## bare TiN(100) surface, bis(ethylcyclopentadienyl)ruthenium adsorbed on a full inhibitor layer of 3-hexyne (bound by hexyne → C6H9* + ½ H2; 2.8 per nm²), less one molecule per cell,, 1.78 nm² cell, gas at 10 Pa
transition-state theory on r2SCAN+rVV10 results
remark: not checked against measurements; its electronic state is in doubt; with estimated vibrations
log10 of the fractional coverage of physisorbed or chemisorbed intact molecules in equilibrium with the gas at 250 °C, not counting reactions: -5.0

## otherwise clean Ge(001)-2×1, reaction GeH2* → GeH* + H* (decomposition of an adsorbed fragment; the group's H moves to a surface Ge atom that is two bonds from its site) bridging the two atoms of one dimer (Ge and Ge), 2.56 nm² cell
RPBE//r2SCAN+rVV10 results
remark: not checked against measurements
reaction energy: -0.13 eV

## (0001) face of 4H-SiC with a single hydrogen atom on every outermost silicon, reaction Mo(CO)6 → Mo(CO)5* + CO, 0.98 nm² cell, gas at 10 Pa
transition-state theory on r2SCAN+rVV10 results
remark: this method missed its lab check on sticking probabilities; on the hexagonally stacked one of this polytype's two terraces; the saddle may be that of another motion
log10(net TOF / s⁻¹) at 150 °C, without competing reactions: -14.9
log10(net TOF / s⁻¹) at 250 °C, without competing reactions: -11.8
log10(net TOF / s⁻¹) at 350 °C, without competing reactions: -9.7
log10(net TOF / s⁻¹) at 450 °C, without competing reactions: -8.1

## *Ta(CH$_{3}$)$_{3}$Cl + *AlH(CH$_{3}$)$_{2}$Cl → *Ta(CH$_{3}$)$_{4}$Cl + *AlH(CH$_{3}$)Cl on Al-terminated Al$_{3}$Ta(110)
r2SCAN+rVV10//rev-vdW-DF2 results
remark: this method puts whole depositions too far uphill
ΔE$_{rxn}$ (species adsorbed separately): 0.39 eV

## transition state of the gas-phase reaction Ru(C2H5)Cp(CO)2 + HOSiH2OSiH2OH → Ru(OSiH2OSiH2OH)Cp(CO)2 + C2H6, singlet path, step 1 of 2; second reactant: a molecular model of a pair of neighbouring silanols; surface modeled: silica
ωB97X-D3(BJ) results
r_H–C (bond formed during the reaction): 1.29 Å
Mayer bond order for the hydrogen–carbon bond established in the course of the reaction: 0.49

## hydroxylated (0001) surface of α-Al$_{2}$O$_{3}$ at a bridging OH coverage of 15.3 nm⁻², band of the antisymmetric Mo-F stretch of F bonded to Mo (mixed with the bend of OH bonded to two Al; 2 modes per cell) at the reacting site before the step O-H* + O-MoF5* → (O)2MoF4* + HF (earlier: MoF6 binds at O-H and loses F as HF), 1.4 nm² cell
PBEsol results
mean bond distance of the stretching bonds: 1.880 Å

## adsorbed SiF$_{2}$ on Si-terminated Mo$_{5}$Si$_{3}$(110)
rev-vdW-DF2 results
change in zero-point vibrational energy (ZPVE) upon adsorption: 0.05 eV
net Bader charge of the adsorbate: -0.18 e
work function shift on adsorption at 1 adsorbate per 1.01 nm²: 0.50 eV
largest harmonic frequency of the adsorbed species: 828 1/cm

## W-doped β-Ga$_{2}$O$_{3}$ (C2/m, 4.17% of Ga sites substituted, 1.6×10²¹ cm⁻³), periodic array of neutral dopants, site beside 6 O, at the undoped r2SCAN lattice, site symmetry m, no spin-orbit coupling
HSE06 on r2SCAN geometries results
remark: not checked against measurements
computed mean energy of the lowest majority-spin impurity band in the gap (above the valence band edge): 3.45 eV
computed bottom of the lowest majority-spin impurity band in the gap (above the valence band edge): 3.39 eV
computed top of the lowest majority-spin impurity band in the gap (above the valence band edge): 3.49 eV
occupancy of the lowest majority-spin impurity band in the band gap: 100 %
share on W of the lowest majority-spin impurity band in the gap: 80 %
share on W's neighbors of the lowest majority-spin impurity band in the gap: 9 %

## wurtzite ZnO (space group P6$_{3}$mc, #186), Mn-for-Zn substitution, charge +1, spin 2, about Cs symmetry, nucleus: Zn with 4 O at 1.95 to 2.00 Å, 3.28 Å from the atom with the most spin
r2SCAN on HSE06 geometries results
remark: the isotropic part lacks core polarization
a$_{iso}$(⁶⁷Zn): 1.79 MHz
⁶⁷Zn anisotropic hyperfine constant b (A∥ = a + 2b): 0.20 MHz

## gaseous SnMe4, name: tetramethyltin
ωB97M-V//ωB97X-D3(BJ) results
E(cation, optimized) − E(cation, neutral geometry): -1.05 eV

## p(2×1)-O/Mo(110) (0.5 ML, threefold hollow), C atom (in C8H8O2Ru; bonded to H, 2 C and Ru; one of 2 alike) of reacted tricarbonyl(1,3-cyclohexadiene)ruthenium (split into C8H8O2Ru (on Mo and O) and CO (on Mo)), coverage 0.89 per nm²
r2SCAN on r2SCAN+rVV10 geometries results
remark: other products may be lower
ground-state q$_{Bader}$(C): -0.13 e
Bader charge of C with the core hole (hole charge included): -1.23 e
core-hole-induced increase in the adsorbate's Bader electron count (overestimates CT): 0.87
CLS_max − CLS_min for C 1s over like atoms (initial state): 0.06 eV

## (010) surface of non-polar orthorhombic (Pbcn) ZrO2, with water at a chemical potential of -1.0 eV from a free molecule's energy at 0 K, lowest termination found
r2SCAN+rVV10 results
remark: not checked against measurements; the Pbcn crystal isn't quite a minimum
surface energy: 2.83 J/m²
water coverage: 0 H2O per nm²

## Si2N2O (space group Cmc21), P on Si's site, charge 0, spin 1/2, about C1 symmetry, nucleus: O with 2 Si at 1.61 Å, 3.82 Å from the atom with the most spin
HSE06 results
remark: this charge is never the stable one
p-orbital spin population in the atom's PAW sphere: 0.002 electrons

## surface dissociation step COH* + * → CO* + H* on Ni/Si-terminated NiSi(111)
rev-vdW-DF2 results
remark: not checked against measurements
ΔE$_{rxn}$ (species adsorbed separately): -0.89 eV

## zinc blende AlN with Lu on 4.17% of the cation sites, stress-free, one quasi-random Al46Lu2N48 cell
r2SCAN results
remark: not checked against measurements
total energy relative to the wurtzite structure: 54.5 meV per formula unit

## decomposition of surface-bound CH$_{3}$C(O)CHCHCHC to surface-bound CH$_{2}$C(O)CHCHCHC and hydrogen adatom on Rh(211)
RPBE//rev-vdW-DF2 results
remark: not checked against measurements
ΔE$_{rxn}$ (species adsorbed separately): 0.35 eV

## the reaction (CH3)2NNH2* → CH3N(CH2)NH2* + H* on Cu(111)
harmonic transition-state theory on rev-vdW-DF2 results
remark: this method missed its lab check on barriers
log10(k$_{1}$/s⁻¹), forward step, T = 200 °C: 2.6
log10(k$_{1}$/s⁻¹), forward step, T = 300 °C: 4.5
log10(k$_{1}$/s⁻¹), forward step, T = 400 °C: 5.8
log10 of the reverse rate constant in s⁻¹ at 300 °C, per site at unit coverages: 9.1
common logarithm of the reaction probability per molecule striking the surface from the gas at 300 °C: -5.6

## w-AlN, Fe-for-Al substitution
HSE06 results
nearest-neighbour distance d$_{NN}$ of Fe (neighbour: N), charge +1: 1.88 Å
distance of the Fe atom from the lattice site, charge +1: 0.02 Å
nearest-neighbour distance d$_{NN}$ of Fe (neighbour: N), charge -1: 2.02 Å
distance of the Fe atom from the lattice site, charge -1: 0.01 Å

## Si-O bond-breaking reaction in wet etching of borosilicate glass (modeled as a SiF$_{3}$-OB(OH)$_{2}$ cluster) by aqueous HF$_{2}$⁻, 3 further explicit waters, etchant at 1 mol/L, associative path
ωB97M-V/SMD//B3LYP-D4 results
remark: this method missed its lab check
ΔE$_{elec}$ of the reactant complex vs. separated reactants: -41.1 kJ/mol
relative electronic energy of the first intermediate (adduct, separated reactants = 0): -98.7 kJ/mol
electronic energy of the second transition state relative to the separated reactants (Si-O forms and H transfer): -78.9 kJ/mol
electronic energy ΔE of intermediate 2 (adduct) referenced to the free reactants: -104.1 kJ/mol
ΔE(TS3) vs. separated reactants (2 H transfers): -87.5 kJ/mol
electronic energy of adduct INT3 minus the sum of the electronic energies of the isolated reactants: -93.4 kJ/mol

## gas-phase dissociative electron attachment e⁻ + ZrF4(OMe2) → ZrF3(OMe2)⁻ + F
r2SCAN-D4//ωB97X-D3(BJ) results
remark: not checked against measurements
minimum energy thermochemically required for the reaction at 0 K: 6.42 eV

## Pt(CH$_{3}$)(CO)$_{2}$ adsorbed on Si-terminated PtSi(011) (axes b < a < c)
rev-vdW-DF2 results
net Bader charge of the adsorbate: -0.20 e
work function shift on adsorption at 1 adsorbate per 1.58 nm²: -0.22 eV
largest harmonic frequency of the adsorbed species: 3078 1/cm

## one F atom on free-standing monolayer 1H-MoS2 with O in place of one S of the upper face
r2SCAN+rVV10 results
remark: the atom probably desorbs more easily than it passes
zero-point correction to the barrier to pass through the sheet from where it lands (from above): 0.01 eV

## a-Ga$_{2}$O$_{3}$, Ga atom (with a share of the trapped electrons; neighbours O at 1.98, 1.99 and 2.20 Å; nearest metal Ga at 2.96 Å; 1.98 Å from the defect) at interstitial H (charge -1; as a hydroxyl; nearest metals Ga at 2.0 Å, Ga at 2.5 Å, Ga at 2.5 Å, Ga at 3.1 Å and Ga at 3.7 Å)
LAK on r2SCAN geometries results
remark: such values missed their lab check; a learned potential made the glass; metals trap two of the electrons, and in HSE06 such forms are almost never as stable as charge +1
C_Q(⁷¹Ga): 33.4 MHz
asymmetry parameter of the nuclear quadrupole interaction: 0.83

## Se adsorbed on free-standing single-layer h-BN
HSE06 results
remark: not checked against measurements
binding energy of the free neutral atom to the sheet (positive if bound): 0.22 eV